Computed values

HSE06 on r²SCAN geometries predicts that an In atom (bonded to 6 O; 3.81 Å from the defect) at an O vacancy (charge +2; the missing O was bonded to 3 In and 1 Zn; nearest metals In at 2.4 Å, In at 2.6 Å, Zn at 2.6 Å, In at 2.7 Å and In at 3.3 Å) in amorphous mixed oxide of indium, gallium and zinc in the atomic proportions 4:1:1 (remark: such values missed their lab check, which had only other elements; a learned potential made the glass) has a ¹¹⁵In C_Q of 131 MHz.
LAK on r²SCAN geometries predicts that an In atom (bonded to 5 O; 3.76 Å from the defect) at interstitial H (charge -1; as a hydroxyl; nearest metals Ga at 2.4 Å, Zn at 2.5 Å, Zn at 2.5 Å, In at 2.6 Å and Ga at 2.8 Å) in amorphous mixed oxide of indium, gallium and zinc in the atomic proportions 1:2:1 (remark: such values missed their lab check, which had only other elements; a learned potential made the glass; metals trap two of the electrons, and in HSE06 such forms are almost never as stable as charge +1) has a ¹¹⁵In C_Q of -213 MHz.
r²SCAN with semicore states gives an In atom (bonded to 6 O at 2.14 to 2.35 Å) in amorphous phase of InGaZnO4 (3 K/ps quench) (pristine, quenched model 4) (remark: such values missed their lab check, which had only other elements; a learned potential made the glass) a ¹¹⁵In C_Q of 161 MHz.
HSE06 on r²SCAN geometries predicts that an In atom (bonded to 6 O at 2.16 to 2.26 Å) in amorphous mixed oxide of indium, gallium and zinc in the atomic proportions 2:1:1 (pristine, quenched model 2) (remark: such values missed their lab check, which had only other elements; a learned potential made the glass) has a ¹¹⁵In C_Q of 79 MHz.
HSE06 on r²SCAN geometries gives an In atom (bonded to 5 O; 3.63 Å from the defect) at interstitial H (charge +1; as a hydroxyl; nearest metals Zn at 2.5 Å, Zn at 2.7 Å, Ga at 2.8 Å, In at 2.8 Å and In at 2.9 Å) in amorphous mixed oxide of indium, gallium and zinc in the atomic proportions 2:2:1 (remark: such values missed their lab check, which had only other elements; a learned potential made the glass) a ¹¹⁵In C_Q of 120 MHz.
LAK on r²SCAN geometries gives an In atom (neighbours O at 2.20, 2.23, 2.23, 2.25, 2.30 and 2.44 Å; H at 1.88 Å; nearest metal Zn at 3.08 Å; 1.88 Å from the defect) at interstitial H (charge -1; as H on metal; nearest metals In at 1.9 Å, In at 1.9 Å, In at 2.5 Å, In at 2.8 Å and Zn at 3.3 Å) in amorphous mixed oxide of indium, gallium and zinc in the atomic proportions 5:1:3 (remark: such values missed their lab check, which had only other elements; a learned potential made the glass; usually not the lowest form at this charge) a ¹¹⁵In C_Q of -161 MHz and a quadrupole asymmetry parameter η of 0.42.
r²SCAN predicts that an In atom (neighbours O at 2.12, 2.15, 2.16, 2.22, 2.38 and 2.63 Å; nearest metal Ga at 3.00 Å; 2.86 Å from the defect) at an O vacancy (charge +2; the missing O was bonded to 3 In; nearest metals In at 2.4 Å, In at 2.6 Å, In at 2.9 Å, In at 2.9 Å and Zn at 3.2 Å) in amorphous mixed oxide of indium, gallium and zinc in the atomic proportions 10:1:1 (remark: such values missed their lab check, which had only other elements; a learned potential made the glass; the sign means little, as η is near 1) has a ¹¹⁵In C_Q of -195 MHz and a quadrupole asymmetry parameter η of 0.92.
r²SCAN predicts that an In atom (bonded to 5 O; 2.85 Å from the defect) at interstitial H (charge -1; as a hydroxyl; nearest metals Ga at 2.6 Å, Ga at 2.6 Å, In at 2.8 Å, Ga at 3.1 Å and Ga at 3.1 Å) in a-In-Ga-O (cation ratio In:Ga = 1:5) (remark: such values missed their lab check, which had only other elements; a learned potential made the glass; metals trap two of the electrons, and in HSE06 such forms are almost never as stable as charge +1) has a ¹¹⁵In C_Q of 136 MHz and a quadrupole asymmetry parameter η of 0.08.
HSE06 on r²SCAN geometries gives an In atom (bonded to 6 O and 1 H; to 6 O without the defect; 2.03 Å from the defect) at interstitial H (charge -1; as H on metal; nearest metals In at 1.9 Å, In at 2.0 Å, In at 2.9 Å, In at 3.0 Å and In at 3.2 Å) in amorphous In2O3 (remark: such values missed their lab check, which had only other elements; a learned potential made the glass; usually not the lowest form at this charge; the sign means little, as η is near 1) a ¹¹⁵In C_Q of -116 MHz.
r²SCAN with semicore states predicts that an In atom (bonded to 5 O at 2.04 to 2.32 Å) in a-In-Zn-O (cation ratio In:Zn = 1:1) (pristine, quenched model 1) (remark: such values missed their lab check, which had only other elements; a learned potential made the glass) has a ¹¹⁵In C_Q of -219 MHz.
HSE06 on r²SCAN geometries predicts that an In atom (bonded to 5 O at 2.05 to 2.22 Å) in a-In-Ga-O (cation ratio In:Ga = 1:1) (pristine, quenched model 4) (remark: such values missed their lab check, which had only other elements; a learned potential made the glass) has a ¹¹⁵In C_Q of 249 MHz.
LAK on r²SCAN geometries predicts that an In atom (bonded to 5 O; 3.87 Å from the defect) at interstitial H (charge -1; as H on metal; nearest metals Zn at 1.8 Å, In at 1.9 Å, Zn at 3.0 Å, Zn at 3.1 Å and In at 3.2 Å) in amorphous mixed oxide of indium, gallium and zinc in the atomic proportions 4:2:3 (remark: such values missed their lab check, which had only other elements; a learned potential made the glass; usually not the lowest form at this charge) has a ¹¹⁵In C_Q of 178 MHz.